DFT results

Co2C (Pnnm), (001) surface, 4.2 Å film by DFT-LDA => work function 5.4 eV
As1 Si1 Ta1 (P4/nmm, #129), neutral interstitial hydrogen atom, 24-atom cell by rev-vdW-DF2 => density of states within about 0.4 eV of the Fermi level 0.256 states/eV per atom
Mo2 Se1 Te3 (P3m1, #156), neutral antisite selenium on the tellurium sublattice (site 1 of 3), 24-atom cell by HSE06@PBE => computed widest gap near the Fermi level 1.000 eV, computed gap between filled and empty levels 1.000 eV
In1 P2 Tl1 (R3m, #160), (11-20) facet, 10.7 Å film by DFT (PBE) => electron affinity 4.5 eV
As1 Mg3 P1 (Pm, #6), silver dopant on a magnesium site (site 1 of 3), 1 in 18 by DFT (PBEsol) => lattice constant a 4.150 Å, lattice constant b 4.366 Å, lattice constant c 6.233 Å, mean distance from the doped site to its 4 nearest neighbours 2.686 Å, change in volume per atom -0.679 %
Al3 Ga1 O8 Zn2 (Cm, #8), neutral zinc vacancy (site 2 of 2), 28-atom cell by DFT (PBE) => net spin moment of the cell 2 μB, largest spin moment on one atom 0.286 μB
TiMoC (P3m1), neutral Ti-on-Mo antisite, 27-atom cell by DFT (PBE) => density of states within about 0.4 eV of the Fermi level 0.635 states/eV per atom
Ga2PAs (P3m1), (11-20) surface, 7.8 Å film by r²SCAN+SOC (remark: doubtful: it includes the strain energy of another functional's geometry) => surface energy 0.7 J/m²